Computed values

| Formula | Space group | Case | Functional | Remark | Result |
|---|---|---|---|---|---|
| GaN | - | Ir interstitial (Ir_{i}), charge +2, spin 1/2, about Cs symmetry, nucleus: Ga with 4 N at 1.95 to 1.97 Å, 3.64 Å from the atom with the most spin | hybrid DFT (HSE06) | this charge is never the stable one | quadrupole coupling eQVzz/h of ⁶⁹Ga -6.98 MHz; field-gradient asymmetry η 0.32; net spin on the atom (in its Voronoi cell) 0.000 electrons |
| β-Ga2O3 | C2/m | Li atom occupying a Ga lattice site (LiGa), charge 0, spin 1, on the Ga site with 4 O at a mean 1.84 Å, about C1 symmetry, nucleus: Ga with 6 O at 1.93 to 2.06 Å, 2.02 Å from the atom with the most spin, mean of 2 alike | DD-PBE0 on HSE06 geometries | - | quadrupole coupling eQVzz/h of ⁶⁹Ga 13.8 MHz; net spin on the atom (in its Voronoi cell) -0.007 electrons |